1. surface formed when 8.5 Br atoms per nm² are added to clean Si(100) with p(2×2) dimer buckling, recoil ejection of Br from the surface, kick along the outward normal to the Br atom, which has 1 Br-Si bond to the surface and is outermost, 1.18 nm² cell at 0 K, one trajectory after a recoil of 3.668 eV, the departing fragment being the kicked atoms with any ligands that hung on them, less any that have broken away: r2SCAN molecular dynamics greatest force pulling the departing fragment back 2.27 eV/Å, rise of the departing fragment at the greatest force 1.42 Å
2. fluorinated α-Al2O3(0001), with 15.3 bridging F per nm², then modified (O replaced by 2 F: 2.9 per nm²), recoil ejection of AlF from the surface, AlF launched outward along the surface normal with 6.767 eV, all its atoms at one velocity, 5 Al-F surface bonds, Al 1.35 Å below the highest atom, 1.37 nm² cell at 0 K, single run, the outgoing fragment being the kicked atoms with any ligands still hanging on, minus any that broke away: r2SCAN molecular dynamics (remark: may be off, as the trajectory didn't conserve energy well) greatest force pulling the departing fragment back 4.83 eV/Å, rise of the departing fragment at the greatest force 1.15 Å